Simulation summary

Within HSE, In4Al3N7 (space group R3m) (on the lattice of Sc4Al3N7) is found to have a mean distance to the nearest neighbour of 2.127 Å and a mean distance from the In site to its 6 nearest neighbours of 2.224 Å.
Within GGA-PBEsol, Cs<sub>2</sub>AuBi (space group Cmcm, orthorhombic) (-1.5% biaxial strain in the (100) plane) is found to have a hole mass (harmonic mean over directions) of 1.153 m_e, an energy relative to the unstrained cell of 1.928 meV/atom and a mean in-plane stress, positive in tension of -0.480 GPa.
MgSc<sub>3</sub>Au<sub>2</sub> (space group P4/mmm, tetragonal) was studied in TM (remark: doubtful: it includes the strain energy of another functional's geometry), where its energy of formation equals -0.5 eV/atom.
Within r²SCAN, BiP (space group C2/m, monoclinic) (at 0.5 GPa) is found to have a density of states within about 0.2 eV of the Fermi level of 0.231 states/eV per atom.
AgBGeS<sub>4</sub> (space group I-4, tetragonal) was studied in WC, where its computed smallest direct gap equals 1.883 eV.
Within HSEsol, C10H8Cl2CuI2N2 (space group P-1) (+1.5% uniaxial strain along [100], other dimensions held) is found to have a net moment of 0.0 μB/atom.
PdNiIn<sub>2</sub>Bi (space group P3m1, trigonal) (+2.25% biaxial strain in the (10-10) plane) was studied in r²SCAN, where its density of states within about 0.2 eV of the Fermi level equals 0.462 states/eV per atom and its mean in-plane stress, positive in tension equals 1.807 GPa.
Within PET-OMat-S (machine-learned potential), Mn<sub>2</sub>Fe<sub>2</sub>PdNi<sub>3</sub> (space group C2/m, monoclinic) is found to have a shear modulus (Hill average) of 54.07 GPa, a Young's modulus (Hill average) of 141.3 GPa, a Poisson's ratio (Hill average) of 0.307, a longitudinal speed of sound in a polycrystal of 4.798 km/s, a transverse speed of sound in a polycrystal of 2.531 km/s and an elastic Debye temperature of 364.0 K.
Within HSE, Cr<sub>4</sub>SnS<sub>8</sub> (space group F-43m, cubic) (spins parallel) is found to have a computed band gap of 0.0 eV.
CuGaOS (space group P2<sub>1</sub>/c, monoclinic) was studied in GGA-PBEsol, where its median energy of the optical transitions equals 3.882 eV.
Within r²SCAN, Ti<sub>2</sub>GeSiO<sub>8</sub> (space group I-4, tetragonal) is found to have a volume of 9 Å³/atom.
Within HSE, Ca<sub>2</sub>ScBiO<sub>6</sub> (space group R-3, rhombohedral) is found to have a volume of 13 Å³/atom.
Within r2SCAN+rVV10+SOC, C2H4O2SSe (space group Pc) (at 1.5 GPa) is found to have a hole mass (harmonic mean over directions) of 1.369 m_e.
CaZnBiSb (space group I4/mmm, tetragonal) (on the lattice of SrZnBiSb) was studied in GGA-PBEsol, where its elastic constant C44 equals 11.99 GPa, its Poisson's ratio (Hill average) equals 0.282, its longitudinal speed of sound in a polycrystal equals 2.774 km/s, its transverse speed of sound in a polycrystal equals 1.529 km/s and its elastic Debye temperature equals 167.8 K.
GeBi<sub>2</sub>Sb<sub>2</sub>Se<sub>7</sub> (space group P3m1, trigonal) was studied in rev-vdW-DF2, where its volume equals 27 Å³/atom.
Ga4As3Sb (space group R3m) was studied in GGA-PBEsol, where its energy of formation equals -0.2 eV/atom.